Task: estimate the r2SCAN result for Pd5Ag7Sn3Sb in Pm.
Answer: density of states N(E) averaged over approximately E_F ± 0.4 eV 0.365 states/eV per atom